Formula & Symmetry & System & Method & Remark & Result \\
\hline
wurtzite CdS & - & +3% strain applied along the [11-20] axis & MACE-MPA-0+D3(BJ) (machine-learned potential) & - & strain energy Es 1.961 meV atom⁻¹; uniaxial normal stress (compression negative) 0.878 GPa \\
orthorhombic Sr2HfTiO6 & #25 & +3% biaxial strain parallel to (100), zero out-of-plane strain & PBEsol & doubtful & strain energy Es 22.53 meV atom⁻¹ \\
GaAlPSb & R3m & -1% biaxial strain in the (0001) plane & MACE-MPA-0 (machine-learned potential) & - & strain energy Es 1.995 meV atom⁻¹; avg. in-plane stress (+ = tension) -1.291 GPa \\
monoclinic InAl3NAs3 & #8 & +3% biaxial strain parallel to (001), zero out-of-plane strain & CHGNet 0.3.0 (machine-learned potential) & - & strain energy Es 13.15 meV atom⁻¹; avg. in-plane stress (+ = tension) 3.136 GPa \\
Pb3Cd3S2Se4 & P4mm & +1.6% biaxial strain in the (110) plane, other dimensions held & PBE & - & strain energy Es 4.328 meV atom⁻¹; avg. in-plane stress (+ = tension) 1.677 GPa \\
cubic Rb2PdI6 & #225 & +3% strain applied along the [111] axis & PET-OMat-S (machine-learned potential) & - & strain energy Es 1.504 meV atom⁻¹; uniaxial normal stress (compression negative) 0.368 GPa \\
In2TeS & Fmmm & +2% biaxial strain in the (100) plane, other dimensions held & r2SCAN & - & strain energy Es 3.466 meV atom⁻¹; avg. in-plane stress (+ = tension) 0.915 GPa \\
FeCoNi & P3m1 & -3% uniaxial strain along [0001] & MEAM (force field) & - & strain energy Es 8.657 meV atom⁻¹; uniaxial normal stress (compression negative) -8.134 GPa \\
SiO2 & P6222 & +1.5% shear strain between [1-100] and [11-20] & rigid-ion Morse (force field) & - & strain energy Es 0.563 meV atom⁻¹; stress in shear 0.866 GPa \\
orthorhombic Na2GeO3 & #36 & -3% (001) biaxial strain & PET-OMat-S (machine-learned potential) & - & strain energy Es 9.303 meV atom⁻¹; avg. in-plane stress (+ = tension) -3.486 GPa \\
tetragonal MgMnGe & #129 & -0.75% strain applied along the [001] axis & PET-OMat-S (machine-learned potential) & - & strain energy Es 0.331 meV atom⁻¹; uniaxial normal stress (compression negative) -0.902 GPa \\
orthorhombic BC2P & #17 & uniaxially strained by -3.6% along [100], zero transverse strain & PBE & - & strain energy Es 18.91 meV atom⁻¹; uniaxial normal stress (compression negative) -20.21 GPa \\
La2Zr2O7 & Fd-3m & +0.5% uniaxial strain along [111] & PET-OMat-S (machine-learned potential) & - & strain energy Es 0.243 meV atom⁻¹; uniaxial normal stress (compression negative) 1.070 GPa \\
trigonal GeSnS3Se & #156 & -4.5% biaxial strain parallel to (0001), zero out-of-plane strain & LDA & - & strain energy Es 52.01 meV atom⁻¹; avg. in-plane stress (+ = tension) -9.636 GPa \\
CuPt-ordered InAlP2 & #160 & -4.5% biaxial strain parallel to (0001), zero out-of-plane strain & GFN1-xTB (tight binding) & - & strain energy Es 54.36 meV atom⁻¹; avg. in-plane stress (+ = tension) -9.057 GPa \\
hexagonal CoPd & #187 & +1.5% strain applied along the [0001] axis & MACE-MPA-0 (machine-learned potential) & - & strain energy Es 2.567 meV atom⁻¹; uniaxial normal stress (compression negative) 4.046 GPa \\